Computed values

NiPdF6 (space group R-3), at 600 kelvin by r2SCAN+U -> frequency below which heat is carried in 100 nm grains (50%) 78 cm-1, frequency below which heat is carried in 100 nm grains (90%) 179 cm-1
Al2GeS (space group I-42d), at 600 K by r2SCAN -> frequency below which heat is carried in 100 nm grains (50%) 76 cm-1, frequency below which heat is carried in 100 nm grains (90%) 175 cm-1
ordered Hg0.5Zn0.5S (space group P-4m2), at 300 kelvin by r2SCAN -> frequency below which heat is carried in 100 nm grains (50%) 69 cm-1, frequency below which heat is carried in 100 nm grains (90%) 140 cm-1
LiCa3RuO6 (space group R-3c), at 300 kelvin by r2SCAN -> frequency below which heat is carried in 100 nm grains (50%) 84 cm-1, frequency below which heat is carried in 100 nm grains (90%) 263 cm-1